atomic O adsorbed on Al/Co-terminated CoAl(110) precovered with 6.6 CO per nm², 0.91 nm² cell by rev-vdW-DF2 → minimum adsorbate–surface O–Al distance 1.81 Å, minimum adsorbate–surface O–Co distance 2.00 Å
Na substituting for Ni in amorphous Ni₅₀Zr₅₀, mean over sites by r2SCAN (remark: a learned potential made the glass) → atoms-in-molecules (AIM) charge on Na 0.66 e, volume of the Bader basin of Na 7.8 Å^3, on-site magnetic moment of Na 0 μB, distance from Na to its nearest neighbor 2.67 Å
intermediate of the gas-phase ligand exchange Pt(CH3)3Cp + AlCl3 → Pt(CH3)3Cl + AlCpCl2, singlet, with both the old and the new bonds by PBE0-D3(BJ)//ωB97X-D3(BJ) (remark: not checked against measurements) → enthalpy relative to the separated reactants at 298 K -96.1 kJ/mol
zinc-blende InP in F-43m, Cd on In's site next to Cd on In's site, charge -1, spin 1/2, about C2v symmetry, nucleus: In with 4 P at 2.52 to 2.57 Å, 2.52 Å from the atom with the most spin, mean of 2 alike by HSE06 (remark: probably depends on the cell's size) → atomic spin population (Voronoi partitioning) -0.004 electrons, s-orbital spin population in the atom's PAW sphere -0.003 electrons, integrated p spin density inside the atomic PAW sphere -0.008 electrons, Nd↑ − Nd↓ in the atom's PAW sphere 0.007 electrons
m-hafnia, Ba_Hf-V_O, charge -3, spin 1/2, on the O site with 3 Hf at a mean 2.08 Å, about C1 symmetry, nucleus: Ba with 7 O at 2.39 to 3.08 Å, part of the defect, 3.39 Å from the atom with the most spin by DD-PBE0 on HSE06 geometries (remark: the isotropic part lacks core polarization) → isotropic ¹³⁷Ba hyperfine coupling a -2.56 MHz, anisotropic ¹³⁷Ba hyperfine parameter b (A∥ = a + 2b) 8.01 MHz
bixbyite indium(III) oxide in Ia3̄, Sn_In-Zn_In, charge +1, spin 1/2, on the In site with 6 O at a mean 2.19 Å and the In site with 6 O at a mean 2.19 Å, about C1 symmetry, nucleus: O with 4 In at 2.15 to 2.29 Å, 2.66 Å from the atom with the most spin by r2SCAN on HSE06 geometries (remark: a lower, rearranged state exists) → ¹⁷O CQ -1.36 MHz, atomic spin population (Voronoi partitioning) 0.120 electrons
N_O defect near the interface between amorphous Al₂O₃ and the amorphous InGaZn₄O₇ beneath it, 0.8 Å into the amorphous Al2O3 from interface 1, at a site bonded to 2 Al + 1 Zn by r2SCAN (remark: one site in one model; one charge is only metastable; the same calculation in HSE06 missed its lab check) → defect level (0/-1) above EV of a-InGaZn₄O₇ 1.40 eV
amorphous InGaZnO_x (In/Ga/Zn molar ratio 1/2/1), O atom (neighbours Ga at 1.82 Å (which has 4 O), Ga at 1.87 Å (4 O), In at 2.27 Å (6 O); 2.66 Å from the defect) at an O vacancy (charge +2; the missing O was bonded to 2 Ga and 1 Zn; nearest metals Ga at 2.5 Å, Zn at 2.7 Å, Ga at 2.7 Å, Ga at 2.9 Å and Ga at 3.1 Å) by LAK with a full core hole on r2SCAN geometries (remark: such values missed their lab check; a learned potential made the glass) → E_onset(with defect) − E_onset(without defect) for the same atom's O K-edge absorption -0.36 eV, O K-edge NEXAFS centroid shift referenced to the same atom without the defect -0.25 eV
BN in F-43m, B on N's site, charge 0, spin 1, about Cs symmetry by DD-PBE0 on HSE06 geometries (remark: such values missed their lab check; the ground state is unsure; not corrected for spin contamination) → DSS 7825 MHz, unsigned ZFS E value (electron spin dipolar term only) 497 MHz
aqueous cleavage of the Si-O bond of SiH2(SiH3)-OH (a cluster model of silicon) by OH⁻, 3 further explicit waters, etchant at 1 mol/L, associative path by PBE0-D3(BJ)/SMD//B3LYP-D4 (remark: this method missed its lab check; the change with temperature is unreliable) → log10 of the pseudo-first-order Eyring rate constant per bond in s⁻¹ at 80 °C and 1 mol/L etchant 4.7
the reaction ScBr3* + H* → ScBr2* + HBr* on Sc/Si-terminated ScSi(010) (axes c < a < b) by RPBE//rev-vdW-DF2 (remark: this method puts whole depositions too far uphill) → ΔrE for separately adsorbed species 2.99 eV
amorphous In-Ga-Zn oxide (In:Ga:Zn = 4:1:1), O atom (neighbours In at 2.03 Å (which has 4 O), Zn at 2.07 Å (5 O), In at 2.08 Å (5 O); 2.81 Å from the defect) at an O vacancy (charge 0; the missing O was bonded to 4 In; nearest metals In at 2.0 Å, In at 2.1 Å, In at 2.5 Å, In at 2.7 Å and Ga at 3.4 Å), 1 eV broadening, energy scale calibrated to ZnO's measured peak by r2SCAN with half a core hole (remark: not checked against measurements; a learned potential made the glass) → O K-edge XANES peak height (absolute cross section, peak 1 of 3) 1.00 Mb, σ_peak (O K-edge, 2nd of 3 peaks) 0.73 Mb, oxygen K-edge X-ray absorption cross section at peak 3 of 3 0.53 Mb